When ZnEt2 adsorbed on GaN(0001), with H on three in four of the top Ga atoms (coverage 0.95 per nm², reacted: split into ZnC2H5 (on H) and C2H5 (on Ga), 1 Zn-C bond opened) is calculated with HSE06-D3//r2SCAN+rVV10 (remark: not checked against measurements; the slab has an unscreened polarization field; other products may be lower), the adsorption energy of the reacted state relative to the gas-phase molecule (negative if exothermic) is -2.41 eV.
When F2 on aminated m-HfO2(001) with 3.8 nm⁻² of bridging NH2 and 3.8 nm⁻² of bridging OH (coverage 0.95 per nm², reacted: split into F (on N) and F (on Hf), 1 F-F bond opened) is calculated with r2SCAN+rVV10 (remark: not checked against measurements; the surface is metastable, as it has a lower form; other products may be lower), the adsorption energy of the reacted state relative to the gas-phase molecule (negative if exothermic) is -4.66 eV.
When RuO4 adsorbed on germanium (100)-(2×1) terminated with one Cl per dimer atom (coverage 0.78 per nm², reacted: 2 of its O on 1 Ge, 1 of its O on 2 Ge, inserted into a surface bond, and in the surface 2 Ge-Ge bonds opened) is calculated with HSE06-D3//r2SCAN+rVV10 (remark: not checked against measurements; other products may be lower), the adsorption energy of the reacted state relative to the gas-phase molecule (negative if exothermic) is -2.79 eV.
We ran RPBE-D3//r2SCAN+rVV10 on SiMe3(NHSiMe3) adsorbed on fluorinated rutile TiO2(110), with 5.2 terminal F and 5.2 bridging F per nm² (coverage 0.87 per nm², reacted: Si2C6H19NF (with F from the surface, unbound), 1 Si-C bond opened and 1 C-N bond formed) (remark: not checked against measurements; electrons probably enter the slab's conduction band, so it's sensitive to the cell and method; depends on the slab's thickness; the surface is metastable, as it has a lower form; other products may be lower) and found that its adsorption energy of the reacted state relative to the gas-phase molecule (negative if exothermic) is -2.26 eV.